* AlGaSb2 (space group P3m1, trigonal), +1% axial strain in the [0001] direction: r2SCAN meta-GGA atomic volume 29 A^3/atom